DFT results

According to DFT-PBEsol, Ta₂Al₃Sn (space group No. 69) (remark: doubtful: the cell and its end members may not have kept one structure) has an enthalpy of mixing ΔH_mix from the I4/mcm end members TaSn₂ and TaAl₂ of -12.63 meV/atom.